Computed values

Q: What does r2SCAN+rVV10 give for the thorium plutonium selenide ThPu2Se3 (C2/m)?
A: The per-atom electron population of the occupied Th(6d) states is 2.7, the per-atom electron population of the occupied Th(5f) states is 0.6, the normalized first moment of the occupied Th 5f projected density of states about EF is -2.00 eV, the per-atom electron population of the occupied Pu(6d) states is 2.2, the per-atom electron population of the occupied Pu(5f) states is 5.6 and the normalized first moment of the occupied Pu 5f projected density of states about EF is -0.97 eV.

Q: What does r2SCAN give for UPd2Ge2 (I4/mmm)?
A: The per-atom electron population of the occupied U(6d) states is 2.5, the normalized first moment of the occupied U 6d projected density of states about EF is -2.80 eV, the per-atom electron population of the occupied U(5f) states is 2.9, the normalized first moment of the occupied U 5f projected density of states about EF is -0.43 eV, the per-atom electron population of the occupied Pd(4d) states is 9.3 and the normalized first moment of the occupied Pd 4d projected density of states about EF is -3.44 eV.

Task: estimate the r2SCAN result for ordered Ba2.5Ca0.5Mg2 (P4/mmm).
Answer: per-atom electron population of the occupied Ba(5p) states 6.0 and normalized first moment of the occupied Ba 5p projected density of states about EF -14.29 eV

Q: What does r2SCAN give for the holmium nickel germanide HoNi5Ge3 (Pnma)?
A: The per-atom electron population of the occupied Ho(5d) states is 2.3, the normalized first moment of the occupied Ho 5d projected density of states about EF is -3.18 eV, the per-atom electron population of the occupied Ni(3d) states is 8.9, the normalized first moment of the occupied Ni 3d projected density of states about EF is -2.14 eV, the per-atom electron population of the occupied Ge(4s) states is 1.4 and the normalized first moment of the occupied Ge 4s projected density of states about EF is -9.66 eV.

Task: estimate the r2SCAN result for CaMg3Cu8 (R3m).
Answer: per-atom electron population of the occupied Cu(3d) states 9.8 and normalized first moment of the occupied Cu 3d projected density of states about EF -3.17 eV

Task: estimate the r2SCAN result for the titanium zinc oxide Ti2ZnO (Cmcm).
Answer: per-atom electron population of the occupied Ti(3d) states 2.9, normalized first moment of the occupied Ti 3d projected density of states about EF -2.02 eV, per-atom electron population of the occupied Zn(3d) states 9.9, normalized first moment of the occupied Zn 3d projected density of states about EF -7.36 eV, per-atom electron population of the occupied O(2p) states 4.9 and normalized first moment of the occupied O 2p projected density of states about EF -7.61 eV

Task: estimate the r2SCAN result for the hafnium aluminum germanide Hf2Al3Ge2 (C2/m).
Answer: per-atom electron population of the occupied Ge(4p) states 2.8 and normalized first moment of the occupied Ge 4p projected density of states about EF -3.39 eV

Task: estimate the r2SCAN result for intermetallic TiAu2 (I4/mmm).
Answer: per-atom electron population of the occupied Ti(3d) states 2.9, normalized first moment of the occupied Ti 3d projected density of states about EF -2.15 eV, per-atom electron population of the occupied Au(5d) states 9.6 and normalized first moment of the occupied Au 5d projected density of states about EF -5.27 eV

Task: estimate the r2SCAN result for intermetallic Y12Co6Zn (Im-3).
Answer: per-atom electron population of the occupied Y(4d) states 2.1, normalized first moment of the occupied Y 4d projected density of states about EF -1.40 eV, per-atom electron population of the occupied Co(3d) states 7.9, normalized first moment of the occupied Co 3d projected density of states about EF -1.78 eV, per-atom electron population of the occupied Zn(3d) states 10 and normalized first moment of the occupied Zn 3d projected density of states about EF -6.64 eV

Q: What does r2SCAN give for intermetallic Sc4CoRh2Au (R-3m)?
A: The per-atom electron population of the occupied Sc(3d) states is 1.8, the normalized first moment of the occupied Sc 3d projected density of states about EF is -2.24 eV, the per-atom electron population of the occupied Co(3d) states is 7.8, the normalized first moment of the occupied Co 3d projected density of states about EF is -2.02 eV, the per-atom electron population of the occupied Rh(4d) states is 8.4 and the normalized first moment of the occupied Rh 4d projected density of states about EF is -2.70 eV.

Task: estimate the r2SCAN result for the barium iron iridium phosphide BaFeIrP2 (I-4m2).
Answer: per-atom electron population of the occupied P(3p) states 4.0 and normalized first moment of the occupied P 3p projected density of states about EF -4.55 eV

Task: estimate the r2SCAN+U result for Ba2NiTeO6 (R-3m).
Answer: per-atom electron population of the occupied Ba(5p) states 5.9, normalized first moment of the occupied Ba 5p projected density of states about the VBM -10.63 eV, per-atom electron population of the occupied Ni(3d) states 8.2, normalized first moment of the occupied Ni 3d projected density of states about the VBM -2.69 eV, per-atom electron population of the occupied Te(5s) states 0.7 and normalized first moment of the occupied Te 5s projected density of states about the VBM -9.10 eV

Task: estimate the r2SCAN result for intermetallic Zn2In2Ga15 (R-3m).
Answer: per-atom electron population of the occupied Ga(4s) states 1.2, normalized first moment of the occupied Ga 4s projected density of states about EF -5.82 eV, per-atom electron population of the occupied Ga(4p) states 2.0 and normalized first moment of the occupied Ga 4p projected density of states about EF -3.95 eV

Task: estimate the r2SCAN result for K2IF7 (C2/c).
Answer: per-atom electron population of the occupied K(3p) states 6.0, normalized first moment of the occupied K 3p projected density of states about the VBM -10.59 eV, per-atom electron population of the occupied I(5p) states 1.8, normalized first moment of the occupied I 5p projected density of states about the VBM -6.32 eV, per-atom electron population of the occupied F(2p) states 5.6 and normalized first moment of the occupied F 2p projected density of states about the VBM -2.80 eV

Task: estimate the r2SCAN+rVV10 result for the protactinium tin iodide PaSnI6 (C2/m).
Answer: per-atom electron population of the occupied I(5p) states 5.2 and normalized first moment of the occupied I 5p projected density of states about the VBM -2.63 eV

Task: estimate the r2SCAN result for Nb2Co3Ir3 (P-6m2).
Answer: per-atom electron population of the occupied Nb(4d) states 4.3, normalized first moment of the occupied Nb 4d projected density of states about EF -3.11 eV, per-atom electron population of the occupied Co(3d) states 7.7, normalized first moment of the occupied Co 3d projected density of states about EF -2.26 eV, per-atom electron population of the occupied Ir(5d) states 7.9 and normalized first moment of the occupied Ir 5d projected density of states about EF -3.54 eV

Q: What does r2SCAN give for intermetallic ScNi3 (P6_3/mmc)?
A: The per-atom electron population of the occupied Sc(3d) states is 2.0, the normalized first moment of the occupied Sc 3d projected density of states about EF is -2.38 eV, the per-atom electron population of the occupied Ni(3d) states is 8.9 and the normalized first moment of the occupied Ni 3d projected density of states about EF is -1.86 eV.

Q: What does r2SCAN give for Ca4Ti4GeSi3O20 (P1)?
A: The per-atom electron population of the occupied Ti(3d) states is 1.9, the normalized first moment of the occupied Ti 3d projected density of states about the VBM is -3.05 eV, the per-atom electron population of the occupied Ge(4s) states is 0.5, the normalized first moment of the occupied Ge 4s projected density of states about the VBM is -6.90 eV, the per-atom electron population of the occupied Ge(4p) states is 1.0 and the normalized first moment of the occupied Ge 4p projected density of states about the VBM is -4.04 eV.

Q: What does r2SCAN give for the bismuth zirconium sulfide BiZrS2 (R-3m)?
A: The per-atom electron population of the occupied Bi(6s) states is 1.9, the normalized first moment of the occupied Bi 6s projected density of states about EF is -10.98 eV, the per-atom electron population of the occupied Bi(6p) states is 2.8, the normalized first moment of the occupied Bi 6p projected density of states about EF is -2.89 eV, the per-atom electron population of the occupied Zr(4d) states is 2.9 and the per-atom electron population of the occupied S(3p) states is 4.6.

Q: What does r2SCAN give for the iron cobalt aluminum silicide Fe2Co4AlSi (R-3m)?
A: The per-atom electron population of the occupied Si(3p) states is 3.3 and the normalized first moment of the occupied Si 3p projected density of states about EF is -4.85 eV.

Q: What does r2SCAN give for Ba3ScIn4 (P4/mmm)?
A: The per-atom electron population of the occupied In(5p) states is 2.6 and the normalized first moment of the occupied In 5p projected density of states about EF is -1.37 eV.

Q: What does r2SCAN+rVV10 give for Cs2CeCl4F2 (C2/m)?
A: The per-atom electron population of the occupied Cs(5p) states is 6.0, the normalized first moment of the occupied Cs 5p projected density of states about the VBM is -5.49 eV, the per-atom electron population of the occupied Ce(5d) states is 1.4, the normalized first moment of the occupied Ce 5d projected density of states about the VBM is -2.14 eV, the per-atom electron population of the occupied Ce(4f) states is 0.9 and the normalized first moment of the occupied Ce 4f projected density of states about the VBM is -1.21 eV.

Task: estimate the r2SCAN result for the rubidium nickel vanadium sulfide RbNiVS3 (P2_1/m).
Answer: per-atom electron population of the occupied Rb(4p) states 6.0, normalized first moment of the occupied Rb 4p projected density of states about EF -11.33 eV, per-atom electron population of the occupied Ni(3d) states 8.7, normalized first moment of the occupied Ni 3d projected density of states about EF -2.23 eV, per-atom electron population of the occupied V(3d) states 3.7 and normalized first moment of the occupied V 3d projected density of states about EF -2.11 eV

Q: What does r2SCAN give for the silver niobium oxide AgNbO3 (Cmcm)?
A: The per-atom electron population of the occupied Ag(4d) states is 9.9, the normalized first moment of the occupied Ag 4d projected density of states about the VBM is -1.43 eV, the per-atom electron population of the occupied Nb(4d) states is 2.5, the normalized first moment of the occupied Nb 4d projected density of states about the VBM is -4.64 eV, the per-atom electron population of the occupied O(2p) states is 4.9 and the normalized first moment of the occupied O 2p projected density of states about the VBM is -3.21 eV.